CoPd2 [I4/mmm], (001) surface, 22.2 Å film
functional: HSE06
remark: doubtful: it includes the strain energy of another functional's geometry
surface energy: 1.15 J/m2

ZnO(11-20) surface [R3m, #160], 6.4 Å thick film
functional: HSE06
surface energy: 1.01 J/m2